DFT results

Task: estimate the HSE result for SrPdAu4 [F-43m].
Answer: density of states within about 0.2 eV of the Fermi energy 0.167 states/eV per atom

Task: estimate the vdW-DF2 result for ZnAs2Te [R3m].
Answer: enthalpy of formation -0.1 eV atom⁻¹

Task: estimate the GGA-PBEsol result for MgHf4InN2 [P-6m2].
Answer: density of states within about 0.2 eV of the Fermi energy 0.414 states/eV per atom, polycrystalline shear modulus in the Voigt-Reuss-Hill approximation 84.35 GPa, VRH Young's modulus 209.4 GPa, C11 260.9 GPa, C12 63.53 GPa and C13 89.16 GPa

Q: What does GGA-PBEsol give for VCuPd2 [I-4m2]?
A: The magnetic moment per atom is 0.3 μB/atom.